Calculated properties

| crystal | case | theory | remark | quadrupole coupling C_Q of ⁷¹Ga [MHz] | field-gradient asymmetry η |
|---|---|---|---|---|---|
| non-crystalline InGaZnO₄ | Ga atom (bonded to 5 O; 3.86 Å from the defect) at an O vacancy holding one H (charge +1; as H on metal; the missing O was bonded to 1 In, 1 Ga and 1 Zn; nearest metals In at 1.9 Å, Ga at 2.3 Å, Zn at 2.4 Å, In at 2.8 Å and In at 3.4 Å) | r2SCAN meta-GGA | such values missed their lab check; a learned potential made the glass | -20.7 | 0.88 |